According to r2SCAN, TaScC (Pmmn) has a calculated energy gap including spin-orbit interaction of 0.00 eV.